Compound & Symmetry & Functional & States at the Fermi level per eV per atom of its element (V 3d) & States at the Fermi level per eV per atom of its element (Pd 4d) & States at the Fermi level per eV per atom of its element (Pt 5d) \\
\hline
monoclinic VPd2Pt3 & P2_1/m, monoclinic & DFT-r2SCAN & 1.47 & 0.60 & 0.73 \\